additional O atom in a-Ti₃₅Al₁₅N₅₀, average over structural realizations / r²SCAN (remark: not checked against measurements; the glass itself settled at a saddle, which makes this unsure; a most stable site has a host atom moved to another place, and a lower one may have been missed; leaves out a cell with no converged saddle; a learned potential made the glass) / zero-point correction to the activation energy of diffusion: -0.02 eV
additional N atom in a-Ta₄N₅, average over structural realizations / r²SCAN (remark: not checked against measurements; the glass itself settled at a site, which makes this unsure; a most stable site has a host atom moved to another place, and a lower one may have been missed; an unconverged hop may be higher; exchange with the host's own atoms wasn't searched, and may be easier; a learned potential made the glass) / zero-point correction to the activation energy of diffusion: -0.02 eV
additional O atom in a-WN, average over structural realizations / r²SCAN (remark: not checked against measurements; the glass itself settled at a site, which makes this unsure; one hop may have a higher saddle; an unconverged hop may be higher; leaves out a cell with no converged saddle; a learned potential made the glass) / zero-point correction to the activation energy of diffusion: -0.03 eV
additional Cl atom in a-MoN, average over structural realizations / r²SCAN (remark: not checked against measurements; a site's energy may be too low, if the glass itself settled; a most stable site has a host atom moved to another place, and a lower one may have been missed; the glass itself settled at a site, which makes this unsure; leaves out a cell with no converged saddle; a learned potential made the glass) / zero-point correction to the activation energy of diffusion: 0.01 eV